First-principles data

formula; symmetry; system; method; height of the lowest empty d state above the conduction band bottom from one-shot GW on top of HSE06 [eV]
CrFeF₆; #148; start: HSE06; spin-polarised G₀W₀@HSE06; 0.00
FeTaO4; I41md; -; spin-polarised G₀W₀@HSE06; 0.00